DFT results

With r2SCAN, we obtain for LiPd2B (R3m) a volume of 13 Å³/atom.

Calculations on S2I2 (Aea2, orthorhombic) with r2SCAN (remark: without LO-TO splitting) yield a highest zone-center phonon frequency of 498 cm-1.

With the Bethe-Salpeter equation (on r²SCAN's bands), we obtain for GeWO4 (P2/c, monoclinic) a binding energy of the lowest singlet exciton by the Bethe-Salpeter equation of 0.379 eV, a height of the first bright exciton above the lowest singlet of 0.000 meV, a total oscillator strength of the first bright exciton of 1.11 per nm³, a best-polarised oscillator strength of the first bright exciton of 3.3 per nm³ and a height of the lowest singlet exciton above the lowest triplet of 74.8 meV.

Calculations on sodium tetrathioantimonate (Na3SbS4) (I-43m, cubic) with r2SCAN yield a calculated Kane energy of the transition across the least direct gap of 0.00 eV.

With r2SCAN, we obtain for ScMgIn (P-62m) a net magnetic moment of 0.0 μB/atom.

With r2SCAN, we obtain for CaLaH5 (R-3m, rhombohedral) a density of 3.56 g/cm³, an energy above competing phases of 33 meV/atom and a cohesive energy of 3.18 eV/atom.

With r²SCAN+rVV10, we obtain for K2NaBP2 (Immm) a density of 1.77 g/cm³, an energy above competing phases of 41 meV/atom and a cohesive energy of 3.21 eV/atom.

With r²SCAN, of the electrons alone, at long wavelengths, we obtain for HgSnF6 (R-3, rhombohedral) a refractive index of 1.566 and a birefringence of 0.035.

Calculations on KCaBi (P4/nmm) (temperature: 300) with Boltzmann equation in PET-MAD, on a structure that the potential relaxed and DFT didn't yield a share of the lattice thermal conductivity that is tunnelling between modes at 300 K by the Boltzmann equation in a learned potential of 3 %, a share of the heat-carrying phonons' scattering that is by four-phonon collisions at 300 K by the Boltzmann equation in a learned potential of 11 % and a free path beyond which half of the heat is carried at 300 K by the Boltzmann equation in a learned potential of 16.2 nm.

Calculations on Cs2HgTiF6 (Fm-3m) with HSE06 yield a calculated band gap of 3.2 eV.

With r2SCAN, we obtain for CoMoN2 (P6_3/mmc, hexagonal) a largest atomic moment of 2.26 μB, a magnetisation of 0.00 T and a lead of parallel spins over the best other order of -79 meV per magnetic atom.

Calculations on titanium(III) phosphide (TiP) (P6_3/mmc, hexagonal) with phonons alone in r²SCAN, at 300 K yield a mean free path of electrons at 300 K in r2SCAN of 8.5 nm.

Calculations on BaPdSb2 (Cmcm, orthorhombic) with isotropic Eliashberg theory in PBEsol yield a superconducting temperature by isotropic Eliashberg theory of 0.0 K.

With r2SCAN, we obtain for CuSeS (Pmn2_1, orthorhombic) a formation energy of -0.1 eV/atom.

With r²SCAN+rVV10 with independent particles and HSE06's gap, where absorption reaches 1 per μm, we obtain for Sr3P4 (Fdd2, orthorhombic) (remark: by direct transitions alone, 0.26 eV above the indirect gap) a photon energy at which absorption reaches 1 per μm of 1.75 eV.

With r²SCAN, averaged at 300 K, we obtain for LiZn2O(BO3) (Pc, monoclinic) a mean hole mass of 1.94 mₑ.